Calculated properties

formula; symmetry; case; theory; effective mass of electrons [m_e]
PSe4Y; P-1; -; HISS; 0.64
SiS2 (silicon(IV) sulfide); P2_1/c; -; r²SCAN; 0.57
BaLiSe3Y; P2_1/m; -; PBEsol; 0.43
BiHO6Se2; Cc; isolated sheet, 1 monolayer; LDA; 1.65
Al4As4SeZn; R3m; -; r²SCAN; 0.34
Bi2Sb4Se3Te6; Cm; sheet, 1 layer; HSE06+D3(BJ); 0.11
S5SeSn3; P31m; isolated sheet, 2-layer-thick film; LDA; 0.35
Mg4SSeTe2; I-4; -; GLLB-SC; 0.25